ZrMo2N3 [#155] by rev-vdW-DF2 -> density of states N(E) averaged over approximately E_F ± 0.4 eV 0.478 states/eV per atom